Calculated properties

amorphous-phase AlOF, reaction Al* + 3 F* + 2 H2(g) → Al vacancy + AlH2F(g) + 2 HF(g) at a top Al atom (originally bonded to 4 F and 2 O), 1.39 nm² supercell with the surface rebuilt; r2SCAN+rVV10 (remark: this method missed its lab check on which materials etch; one site of one small amorphous model); overall reaction energy per atom removed: 9.05 eV
amorphous-phase HfF$_4$, reaction Hf* + 4 F* + TMEDA(g) → Hf vacancy + HfF4(TMEDA)(g) (TMEDA = tetramethylethylenediamine) at a top Hf atom (originally bonded to 6 F), in-plane supercell area: 1.39 nm2; r2SCAN+rVV10 (remark: not checked against measurements; one site of one small amorphous model); overall reaction energy per atom removed: 0.83 eV
NiF$_2$ surface with (110) orientation, reaction Ni* + 2 F* + 2 HCl(g) → Ni vacancy + NiCl2(g) + 2 HF(g) at a top Ni atom (originally bonded to 5 F), in-plane supercell area: 1.20 nm2; RPBE//r2SCAN+rVV10 (remark: r2SCAN+rVV10 missed its lab check on which materials etch); overall reaction energy per atom removed: 1.60 eV
CaF2(111), reaction Ca* + 2 F* + 2 HCl(g) → Ca vacancy + CaCl2(g) + 2 HF(g) at a top Ca atom (originally bonded to 7 F), 1.52 nm² cell; HSE06-D3(BJ)//r2SCAN+rVV10 (remark: r2SCAN+rVV10 missed its lab check on which materials etch); overall reaction energy per atom removed: 5.86 eV
fluorinated (111) facet of bixbyite In$_2$O$_3$ carrying 3.4 F per square nanometre, reaction In* + 3 F* + Si(CH3)3(OCH3)(g) → In vacancy + InF2(OCH3)(g) + SiF(CH3)3(g) at a top In atom (originally bonded to 3 O and 3 F), in-plane supercell area: 1.78 nm2; RPBE//r2SCAN+rVV10 (remark: r2SCAN+rVV10 missed its lab check on which materials etch); overall reaction energy per atom removed: 3.57 eV
fluorinated (10$\bar{1}$0) facet of wurtzite-phase ZnO carrying 11.9 F per square nanometre, reaction Zn* + 2 F* + HNMe2(g) → Zn vacancy + ZnF(NMe2)(g) + HF(g) at a top Zn atom (originally bonded to 4 F and 1 O), in-plane supercell area: 1.34 nm2; rev-vdW-DF2//r2SCAN+rVV10 (remark: r2SCAN+rVV10 missed its lab check on which materials etch; the surface is metastable, as it has a lower form); overall reaction energy per atom removed: 2.73 eV
LaF$_3$ surface with (0001) orientation, reaction La* + 3 F* + 2 CH3OH(g) → La vacancy + LaF(OCH3)2(g) + 2 HF(g) at a top La atom (originally bonded to 9 F), in-plane supercell area: 1.33 nm2; ωB97M-V//r2SCAN+rVV10 (remark: r2SCAN+rVV10 missed its lab check on which materials etch); overall reaction energy per atom removed: 7.79 eV
β-ZrF4(100), reaction Zr* + 4 F* + 2 NH3(g) → Zr vacancy + ZrF4(NH3)2(g) at a top Zr atom (originally bonded to 6 F), 1.54 nm² cell; r2SCAN+rVV10 (remark: not checked against measurements); overall reaction energy per atom removed: 1.53 eV
LiF surface with (100) orientation, reaction Li* + F* + 2 NH3(g) → Li vacancy + LiF(NH3)2(g) at a top Li atom (originally bonded to 5 F), in-plane supercell area: 1.18 nm2; rev-vdW-DF2//r2SCAN+rVV10 (remark: not checked against measurements); overall reaction energy per atom removed: 2.24 eV
bulk GaF3 (space group R-3c), etch reaction GaF3(s) + 3 HI(g) → GaI3(g) + 3 HF(g); RPBE//r2SCAN+rVV10 (remark: only r2SCAN+rVV10 has a lab check's verdict); overall reaction energy per atom removed: -0.55 eV
clean MgO(100) slab, reaction Mg* + 2 HCOOH(g) → Mg vacancy holding 2 H + Mg(HCOO)2(g) at a top Mg atom (originally bonded to 5 O), in-plane supercell area: 1.41 nm2; RPBE//r2SCAN+rVV10 (remark: r2SCAN+rVV10 missed its lab check on which materials etch); overall reaction energy per atom removed: 0.53 eV
fluorinated anatase TiO$_2$(101) carrying 10.3 F/nm², reaction Ti* + 4 F* + HCl(g) → Ti vacancy + TiF3Cl(g) + HF(g) at a top Ti atom (originally bonded to 4 O and 2 F), in-plane supercell area: 1.16 nm2; rev-vdW-DF2//r2SCAN+rVV10 (remark: r2SCAN+rVV10 missed its lab check on which materials etch); overall reaction energy per atom removed: 3.10 eV
fivefold-coordinated site on the α-AlF$_3$ (01$\bar{1}$2) surface, reaction Al* + 3 F* + 3 H2(g) → Al vacancy + AlH3(g) + 3 HF(g) at a top Al atom (originally bonded to 5 F), in-plane supercell area: 1.92 nm2; RPBE//r2SCAN+rVV10 (remark: r2SCAN+rVV10 missed its lab check on which materials etch); overall reaction energy per atom removed: 8.04 eV
fluorinated alpha-Al$_2$O$_3$(0001), 15.3 F/nm², reaction Al* + 3 F* + 2 Sn(acac)2(g) → Al vacancy + AlF(acac)2(g) + 2 SnF(acac)(g) at a top Al atom (originally bonded to 3 O and 3 F), in-plane supercell area: 1.37 nm2; rev-vdW-DF2//r2SCAN+rVV10 (remark: r2SCAN+rVV10 missed its lab check on which materials etch); overall reaction energy per atom removed: 2.62 eV
Cl-covered monoclinic HfO$_2$($\bar{1}$11), 9.2 Cl atoms/nm², reaction Hf* + 4 Cl* + 2 HCOOH(g) → Hf vacancy + HfCl2(HCOO)2(g) + 2 HCl(g) at a top Hf atom (originally bonded to 4 O and 3 Cl), in-plane supercell area: 1.31 nm2; r2SCAN+rVV10 (remark: this method missed its lab check on which materials etch; includes the strain of a crowded layer; may include a rearrangement of the surface); overall reaction energy per atom removed: 1.50 eV
MgF$_2$ surface with (110) orientation, reaction Mg* + 2 F* + SiI4(g) → Mg vacancy + MgFI(g) + SiFI3(g) at a top Mg atom (originally bonded to 5 F), in-plane supercell area: 1.58 nm2; RPBE//r2SCAN+rVV10 (remark: r2SCAN+rVV10 missed its lab check on which materials etch); overall reaction energy per atom removed: 3.64 eV